Compound, Space group, Case, Functional, Remark, Isotropic HFCC of ²⁹Si [MHz], ²⁹Si anisotropic HFCC A_aniso (A∥ = A_iso + 2A_aniso) [MHz]
diamond cubic Si, -, "substitutional N atom paired with a substitutional Al atom (N_Si–Al_Si), charge -1, spin 1/2, about Cs symmetry, nucleus: Si with 4 Si at 2.35 to 2.36 Å, 5.84 Å from the atom with the most spin, mean of 2 alike", PBEsol on HSE06 geometries, the isotropic part lacks core polarization, -20.4, -1.77
4H-SiC, P63mc, "Cu on Si's site, 4H polytype, charge -2, spin 1/2, on the hexagonal site of Si, about Cs symmetry, nucleus: Si with 4 C at 1.85 to 1.91 Å, 3.05 Å from the atom with the most spin, mean of 2 alike", HSE06, "rough, as it's sensitive to the k-mesh; the isotropic part lacks core polarization", 10.7, -1.07